* K$_{2}$PdTe$_{2}$ (Cmc2$_{1}$): r²SCAN+SOC hole conductivity effective mass (directional harmonic mean) 1.337 m_0
* IrAsTe (Pca2$_{1}$): r2SCAN meta-GGA hole conductivity effective mass (directional harmonic mean) 0.345 m_0
* P$_{2}$S$_{3}$ (Pnma): r²SCAN+D3(BJ) hole conductivity effective mass (directional harmonic mean) 0.625 m_0
* Cr$_{2}$MnZnF$_{8}$ (C2/m): GGA-PBEsol (remark: not the ground state; doubtful) hole conductivity effective mass (directional harmonic mean) 4.837 m_0
* AuHgS (C2/m): DFT-LDA (remark: doubtful) hole conductivity effective mass (directional harmonic mean) 0.424 m_0
* Pb$_{5}$GeSe$_{6}$ (P$\bar{6}$2m): HSE06 hybrid DFT hole conductivity effective mass (directional harmonic mean) 0.162 m_0
* Cu4Cd2HfSnS8 (Amm2): TASK hole conductivity effective mass (directional harmonic mean) 0.676 m_0
* Ga$_{2}$BN$_{2}$As (Imm2): vdW-DF-cx (remark: doubtful) hole conductivity effective mass (directional harmonic mean) 0.243 m_0
* AlIn$_{5}$Sb$_{6}$ (P31m): HSE06 hybrid DFT hole conductivity effective mass (directional harmonic mean) 0.098 m_0, mixing energy relative to InSb and AlSb in the P63mc structure 2.041 meV atom⁻¹
* Hf$_{2}$ZrS$_{4}$Se$_{2}$ (Cm): DFT-LDA hole conductivity effective mass (directional harmonic mean) 0.276 m_0
* SnAu$_{2}$F$_{8}$ (P$\bar{1}$), nanosheet, 2 ML: r²SCAN+D3(BJ) (remark: doubtful) hole conductivity effective mass (directional harmonic mean) 5.751 m_0
* KBa$_{2}$BiO$_{5}$ (Immm): r²SCAN+rVV10 (remark: doubtful) hole conductivity effective mass (directional harmonic mean) 3.392 m_0
* CaZnCl4 (I41/a): r2SCAN meta-GGA (remark: doubtful) hole conductivity effective mass (directional harmonic mean) 1.611 m_0
* CsMnBiCl$_{6}$ (P312): AM05 (remark: doubtful) hole conductivity effective mass (directional harmonic mean) 5.451 m_0
* ZnGa2SiAs4 (I-42m): DFT-LDA hole conductivity effective mass (directional harmonic mean) 0.135 m_0, Voigt–Reuss–Hill shear modulus 46.66 GPa, Young's modulus (Voigt–Reuss–Hill average) 116.3 GPa, C$_{11}$ 120.3 GPa, C$_{12}$ 53.84 GPa, C$_{13}$ 55.16 GPa
* Ba$_{2}$MgB$_{2}$S$_{6}$ (C2/m): MGGAC (remark: doubtful) hole conductivity effective mass (directional harmonic mean) 0.840 m_0
* LaCrF$_{6}$ (Fm$\bar{3}$m): PBEsol+U (remark: doubtful) hole conductivity effective mass (directional harmonic mean) 6.055 m_0
* RbKC$_{2}$ (Pnma): GGA-PBEsol (remark: doubtful) hole conductivity effective mass (directional harmonic mean) 2.084 m_0
* Mg$_{2}$HgZnSe$_{3}$S (Cm): HSE06 hybrid DFT hole conductivity effective mass (directional harmonic mean) 0.396 m_0, mixing energy relative to Mg$_{2}$HgZnSe$_{4}$ and Mg$_{2}$HgZnS$_{4}$ in the I$\bar{4}$2m structure 3.441 meV atom⁻¹
* AgGaSTe (Cc): mBEEF hole conductivity effective mass (directional harmonic mean) 0.284 m_0
* BaBiS$_{2}$F (P4/nmm): vdW-DF3-opt1 hole conductivity effective mass (directional harmonic mean) 0.322 m_0
* Cd$_{2}$Zn$_{3}$SSe$_{4}$ (C2): r²SCAN+D4 hole conductivity effective mass (directional harmonic mean) 0.284 m_0
* Cs3KRb2S6 (Imm2): TASK hole conductivity effective mass (directional harmonic mean) 3.107 m_0
* Ba$_{2}$PbSrO$_{4}$ (Cmmm): HSE06 hybrid DFT hole conductivity effective mass (directional harmonic mean) 0.806 m_0, Voigt–Reuss–Hill shear modulus 42.57 GPa, Young's modulus (Voigt–Reuss–Hill average) 109.2 GPa, ν$_{H}$ 0.283, longitudinal wave speed c$_{L}$ in a polycrystal 4.547 km s⁻¹, v$_{t}$ (polycrystal) 2.501 km s⁻¹
* Sr2MgBiP (#36): r2SCAN meta-GGA hole conductivity effective mass (directional harmonic mean) 0.333 m_0, Voigt–Reuss–Hill shear modulus 24.46 GPa, Young's modulus (Voigt–Reuss–Hill average) 60.57 GPa, mixing energy relative to Sr$_{2}$MgBi$_{2}$ and Sr$_{2}$MgP$_{2}$ in the Cmc21 structure 13.15 meV atom⁻¹, ν$_{H}$ 0.238, longitudinal wave speed c$_{L}$ in a polycrystal 3.906 km s⁻¹
* Hf$_{2}$TeS$_{3}$Cl$_{4}$ (Cm): r²SCAN+D3(BJ) hole conductivity effective mass (directional harmonic mean) 1.694 m_0, median optical transition energy 6.168 eV, mixing energy relative to HfS$_{2}$Cl$_{2}$ and HfTe$_{2}$Cl$_{2}$ in the C2/m structure -9.207 meV atom⁻¹
* Cu$_{2}$ZrSTe$_{2}$ (C2/m): r2SCAN meta-GGA hole conductivity effective mass (directional harmonic mean) 0.334 m_0
* La$_{4}$H$_{8}$Br$_{3}$Cl (Pm): r²SCAN+D3(BJ) hole conductivity effective mass (directional harmonic mean) 0.551 m_0, mixing energy relative to LaH$_{2}$Br and LaH$_{2}$Cl in the R$\bar{3}$m structure 0.567 meV atom⁻¹
* LiCN$_{4}$H$_{2}$O (P$\bar{1}$), nanosheet, 1L nanosheet: r²SCAN+D3(BJ) (remark: doubtful) hole conductivity effective mass (directional harmonic mean) 7.110 m_0
* Na3Ca3Sb2Bi (P-62m): r2SCAN meta-GGA hole conductivity effective mass (directional harmonic mean) 0.330 m_0
* Tl$_{6}$AsPO$_{8}$ (P3): TASK hole conductivity effective mass (directional harmonic mean) 2.211 m_0
* In$_{2}$AlGaSe$_{3}$Te (Pm): rev-vdW-DF2 hole conductivity effective mass (directional harmonic mean) 0.185 m_0, Voigt–Reuss–Hill shear modulus 15.07 GPa, Young's modulus (Voigt–Reuss–Hill average) 37.55 GPa, highest zone-center phonon frequency of the computed cell 337.4 cm-1, mixing energy relative to In$_{2}$Ga$_{2}$Se$_{3}$Te and In$_{2}$Al$_{2}$Se$_{3}$Te in the Pm structure -3.411 meV atom⁻¹, ν$_{H}$ 0.245